Simulation summary

PBEsol predicts that SnPSe₃ (space group P2₁/c) (remark: doubtful: it includes the strain energy of another functional's geometry) has a formation energy from the elements of -0.23 eV atom⁻¹.
PET-OMAD-S (machine-learned potential) gives PbSiGe2 (space group Ima2) (C2 order) a formation energy from the elements of 0.22 eV atom⁻¹.